Computed values

- 2H-Te2W, two-dimensional crystal, 2 layers: rev-vdW-DF2 CBM depth below vacuum 3.8 eV
- TiSi, (100) film, about 11 Å thick, with Hf for the outermost Ti: DFT (PBEsol) (remark: doubtful) average DOS within approximately ±0.2 eV of the Fermi level 0.592 states/eV per atom
- BiNaTe2(11-20) slab (R-3m), 9.0 Å film: DFT (r2SCAN) ionization potential (IP) 5.1 eV
- TiSiC2 (P3m1), (11-20) surface, 4.9 Å film: DFT (PBEsol) surface energy γ 2.2 J m⁻²
- AlGa2In3S4Te4 (Pm), neutral Ga on the S site (site 2 of 4), 28-atom cell: DFT (PBE) average DOS within approximately ±0.4 eV of the Fermi level 0.263 states/eV per atom
- HfS3TeZr (P3m1), neutral vacancy on the S sublattice (site 2 of 3), 24-atom cell: PBE+D3(BJ) average DOS within approximately ±0.4 eV of the Fermi level 0.361 states/eV per atom
- AlBN2(010) slab (Cm), 5.3 Å film: DFT (PBEsol) ionization potential (IP) 5.1 eV
- LaO3Sc(10-10) slab (P6_3/mmc), 9.7 Å film: DFT (PBEsol) ionization potential (IP) 5.4 eV
- Al8Cu4Lu (Immm), neutral Lu on the Cu site, 26-atom cell, from the pure elements: DFT (r2SCAN) (remark: doubtful: it includes the strain energy of another functional's geometry) energy of formation 2.2 eV
- HgMgS2, (110)-oriented film, about 11 Å thick ({100} on the underlying cubic axes), with Pb for the outermost Hg: DFT-LDA theoretical bandgap energy 0.0 eV
- BiLa2O6Ti (R3), neutral vacancy on the La sublattice (site 2 of 2), 30-atom cell: DFT (PBE) average outward movement of the atoms coordinating the defect site 0.344 angstrom, maximum host-atom displacement Δr_max 1.438 angstrom
- AlNTi2 MAX phase: DFT-LDA theoretical bandgap energy 0.0 eV [expt.: band gap 0 eV (MAX phase, a metal, no gap)]
- FLuS (R-3m), Zr-on-Lu substitution (next to 6 S), 12.5% Zr: DFT (PBEsol) (remark: doubtful) lattice constant c 24.72 angstrom
- LaRhSi3(100) slab (I4mm), 4.2 Å film: rev-vdW-DF2 E_vac − E_F 4.3 eV
- MoS4Sn (P-6m2), Ta-on-Sn substitution, 1 in 4: DFT (PBE) (remark: doubtful: it includes the strain energy of another functional's geometry) substitutional energy -2.6 eV
- CdHgSeTe(11-20) slab (R3m), 6.7 Å film: DFT (PBEsol) mean nearest-neighbor separation 2.652 angstrom, film thickness (nucleus to nucleus) 5.049 angstrom, shortest interatomic distance d_min 2.588 angstrom